DFT results

Calculations on an isolated palladium adatom on Ru(0001) at full hydrogen coverage of the fcc hollows with r²SCAN+rVV10 (remark: this method missed its lab check on barriers) yield a hopping diffusion barrier in the easiest direction of 0.340 eV. Calculations on a single Mn adatom on Pt(111) under 1.5% of biaxial tension with DFT (PBEsol) (remark: not checked against measurements) yield a hopping diffusion barrier in the easiest direction of 0.157 eV. With rev-vdW-DF2, we obtain for Y_1 on monolayer WS2 (remark: the same calculation in r2SCAN+rVV10 missed its lab check on barriers; assumes that the spin changes freely along the path) a hopping diffusion barrier in the easiest direction of 0.497 eV.